First-principles data

We ran HSE06 on r2SCAN geometries on a Zn atom (bonded to 5 O; to 4 O without the defect; 2.58 Å from the defect) at interstitial H (charge -1; as a hydroxyl; nearest metals In at 2.4 Å, In at 2.5 Å, Zn at 2.6 Å, Zn at 2.8 Å and In at 3.0 Å) in amorphous In-Zn oxide (In:Zn = 1:3) (remark: such values missed their lab check; a learned potential made the glass; it may ionize in a larger cell; metals trap two of the electrons, and in HSE06 such forms are almost never as stable as charge +1) and found that its ⁶⁷Zn quadrupolar coupling constant C_Q is -23.1 MHz.